{"formula": "SbSeS", "sg": "Cm", "xc": "rev-vdW-DF2", "remark": "doubtful: the cell and its end members may not have kept one structure", "energy of mixing ΔE_mix (reference states: SbSe2 and SbS2, both in space group C2/m) [meV atom⁻¹]": 9.669}